SrCu₄SbP₂ (P4/mmm, no. 123); r2SCAN; colour CIELAB (L*) 66; colour CIELAB (a*) 7; colour CIELAB (b*) 2; colour CIELAB (C*) 7
Nb₂PtN (Cmcm, no. 63); r2SCAN; colour CIELAB (L*) 81; colour CIELAB (a*) 1; colour CIELAB (b*) 2; colour CIELAB (C*) 3
Sc₈CTe₄S₃ (R3̄m, no. 166); r2SCAN; colour CIELAB (L*) 63; colour CIELAB (a*) 4; colour CIELAB (b*) 5; colour CIELAB (C*) 7
Rh4ZnAl5 (P4/mmm); r2SCAN; colour CIELAB (L*) 78; colour CIELAB (a*) 3; colour CIELAB (b*) 3; colour CIELAB (C*) 4
Ti₆GaP₂ (P6̄2m, no. 189); r2SCAN; colour CIELAB (L*) 77; colour CIELAB (a*) 13; colour CIELAB (b*) 4; colour CIELAB (C*) 14
W₂RhIr₂B₅ (Imm2, no. 44); r2SCAN; colour CIELAB (L*) 77; colour CIELAB (a*) 1; colour CIELAB (b*) 0.00; colour CIELAB (C*) 1
ScFe₅ (F4̄3m, no. 216); r2SCAN; colour CIELAB (L*) 81; colour CIELAB (a*) 6; colour CIELAB (b*) 4; colour CIELAB (C*) 7
Hf₂BSe (R3̄m, no. 166); r2SCAN; colour CIELAB (L*) 68; colour CIELAB (a*) 4; colour CIELAB (b*) 4; colour CIELAB (C*) 5
La₂Pt₄CuAs₃ (P4̄m2, no. 115); r2SCAN; colour CIELAB (L*) 73; colour CIELAB (a*) 2; colour CIELAB (b*) 0.00; colour CIELAB (C*) 2
CaCo₂B₂ (I4/mmm, no. 139); r2SCAN; colour CIELAB (L*) 69; colour CIELAB (a*) 1; colour CIELAB (b*) 15; colour CIELAB (C*) 15
Ca3RuGa3Ge2 (P-62m); r2SCAN; colour CIELAB (L*) 76; colour CIELAB (a*) -3; colour CIELAB (b*) 1; colour CIELAB (C*) 4
MoNi₂Pd (Pmmm, no. 47); r2SCAN; colour CIELAB (L*) 85; colour CIELAB (a*) -1; colour CIELAB (b*) -3; colour CIELAB (C*) 3